DFT results

double perovskite LiLa2RuO6 by DFT-r2SCAN → calculated direct band gap 1.28 eV
BaPb2Cl6 [P-6] by DFT-HSE06 → calculated direct band gap 4.68 eV